compound & symmetry & system & theory & result & observed \\
\hline
MgHfF$_{6}$ & R$\bar{3}$, rhombohedral & - & r2SCAN meta-GGA & density 4.35 g/cm³; energy above competing phases -10 meV/atom; cohesive energy 5.66 eV/atom & - \\
SrZnBr$_{4}$ & I4$_{1}$/a, tetragonal & - & HSE06 hybrid DFT & theoretical least direct gap 4.71 eV & - \\
AlRhO$_{3}$ & C2/m, monoclinic & - & GW (G0W0@r2SCAN) & theoretical band gap 3.33 eV & - \\
Cs₂MgGeCl₆ & Fm-3m, #225 & - & r2SCAN+rVV10 & net magnetic moment 0.00 μB per atom & - \\
CaLaNSe & R3m & - & r2SCAN meta-GGA & net magnetic moment 0.00 μB per atom & - \\
LiZrPt2 & P63/mmc & - & r2SCAN meta-GGA & volume 16.6 Å³ per atom & - \\
Ti$_{2}$AlB$_{2}$ & P$\bar{6}$m2, hexagonal & - & r2SCAN, at 300 K with vibrations & volume at 300 K with vibrations by r2SCAN 12.13 Å³ per atom & - \\
SrHgCl$_{4}$ & I$\bar{4}$2m, tetragonal & - & r2SCAN+rVV10 & net magnetic moment 0.00 μB per atom & - \\
CdGeN$_{2}$ & I$\bar{4}$2d, tetragonal & - & r2SCAN meta-GGA & volume 13.1 Å³ per atom & - \\
MgHgO2 & R-3m & - & HSE06 hybrid DFT & theoretical band gap 3.16 eV & - \\
Ni$_{4}$Ge$_{3}$P$_{9}$ & R3, rhombohedral & - & r2SCAN meta-GGA & net magnetic moment 0.00 μB per atom & - \\
BaSrCa$_{2}$Te$_{4}$ & P6$_{3}$/mmc, hexagonal & - & r2SCAN+rVV10 & volume 35.8 Å³ per atom & - \\
Zr$_{2}$SbI$_{2}$ & P$\bar{3}$m1, trigonal & - & DFT (PBE) & volume 33.9 Å³ per atom & - \\
RbGaSbH & P3m1, trigonal & temperature: 300, bands: hse06, carriers: electrons, doping: 19 & AMSET (r2SCAN's bands fitted to HSE06's, with spin-orbit coupling) & mobility of electrons at 300 K by AMSET 582 cm²/(V s); mobility of electrons at 300 K by AMSET along the second-best axis 828 cm²/(V s); share of polar phonons in the pure crystal's scattering of electrons at 300 K 93 %; rate at which polar phonons scatter electrons in the pure crystal at 300 K 29.0 per ps; mobility with 10¹⁹ electrons per cm³ at 300 K by AMSET 514 cm²/(V s); conductivity with 10¹⁹ electrons per cm³ at 300 K by AMSET 823 S/cm & - \\
Sb$_{2}$SeCl & R$\bar{3}$m, rhombohedral & temperature: 300, doping: 20 & a constant relaxation time in r2SCAN with spin-orbit coupling & Seebeck coefficient with 10²⁰ electrons per cm³ at 300 K from the bands alone -57 μV/K; Seebeck coefficient with 10²⁰ holes per cm³ at 300 K from the bands alone 53 μV/K & - \\
GaSe & P-6m2 & - & crystal optics for second-harmonic generation (r2SCAN+rVV10's bands, shifted to HSE06's gap) & shortest phase-matched harmonic 710 nm; birefringence at 2090 nm 0.323 & size of the birefringence = 0.34 (hexagonal, P-6m2, approximate) \\